{"formula": "C40 NbSi2", "sg": "P6422", "case": "(0001) surface, 4.4 Å film", "xc": "vdW-DF-C09", "remark": "doubtful: it includes the strain energy of another functional's geometry", "E_surf [J/m²]": 2.6}
{"formula": "Ta2Ga3", "sg": "P4/m", "case": "(100) surface, 15.8 Å film", "xc": "PBEsol", "E_surf [J/m²]": 1.7}